Computed values

Within HSE06, Cu3TiTe3Se (No. 160) is found to have a DOS near EF (about ±0.4 eV) of 0.481 states/eV per atom.
A (100)-oriented surface of PdK2S2 (No. 55) (film thickness 13.6 Å) was studied in r2SCAN, where its ionization energy equals 3.73 eV.
A neutral Ru-on-Pt antisite defect (Ru(Pt)) (5-fold site) in Pt3RuCa2Si4 (No. 115) (30 atoms per supercell) was studied in r2SCAN, where its average displacement of first-nearest-neighbor atoms away from the defect site equals -0.054 Å and its maximum host-atom displacement equals 0.067 Å.
The (11-20) surface of TiCrC (R3m) (8.9 Å film) was studied in r2SCAN, where its average nearest-neighbor distance equals 1.960 Å, its geometric slab thickness excluding atomic radii equals 7.562 Å and its minimum interatomic distance equals 1.859 Å.
Within PBEsol, a (001)-oriented surface of ZnCuPd3 (No. 63) (film thickness 4.0 Å) is found to have a workfunction of 5.14 eV.
CdAg2SiSe4 (No. 121) was studied in r²SCANh, where its calculated widest DOS gap near the Fermi level EF equals 1.349 eV and its calculated energy gap between occupied and unoccupied states equals 1.349 eV.
Within HSE06, In8Ga8SiP11Sb4 (P3m1) is found to have a calculated energy gap between occupied and unoccupied states of 0.000 eV.
Sc2Zn3Al (P63/mmc) was studied in HSE06, where its calculated energy gap equals 0.00 eV.